Computed values

DFT-PBEsol run on VMnFeGa [F-43m], (110) surface, 4.0 Å film (remark: doubtful) finished: WF = 4.61 eV
DFT-PBEsol run on Co2PdNi(11-20) surface [P-6m2], 6.4 Å thin film finished: WF = 4.62 eV
r2SCAN+D3(BJ)-ATM run on Ti3SiC [Pnma], (001) surface, 5.9 Å film finished: WF = 4.06 eV
DFT-PBEsol run on HfTiNiSi3 [Amm2], (010) surface, 5.6 Å film finished: WF = 4.45 eV
HSEsol run on Fe2Hf3Si4(010) surface [C2/m], 3.9 Å thin film finished: WF = 4.32 eV
DFT-r2SCAN run on TaMo6(0001) surface [R-3m], 19.1 Å thin film finished: WF = 4.05 eV
WC run on Y2PdAuAl4(010) surface [Amm2], 6.5 Å thin film finished: WF = 3.72 eV
DFT-r2SCAN run on VO2(100) surface [I4/m], 15.0 Å thin film finished: WF = 5.98 eV; vs lab value: VO2 (P21/c): work function 4.81 eV
TASK run on Ta2Mo3S10, Mo_Ta⁰ (site 2 of 2) in a sheet, supercell of 30 atoms finished: WF = 5.95 eV
HISS+SOC run on BaSrPtSi, thin film exposing the (11-20) face, around 11 Å in thickness, indices relative to the ordered structure's axes, outermost Ba exchanged for K finished: WF = 2.63 eV
BEEF-vdW run on Y2ScIn2(100) surface [P4/mbm], 7.8 Å thin film finished: WF = 3.53 eV
DFT-HSE06 run on Pd5Zn2Al(100) surface [I4/mmm], 4.0 Å thin film (remark: doubtful) finished: WF = 4.50 eV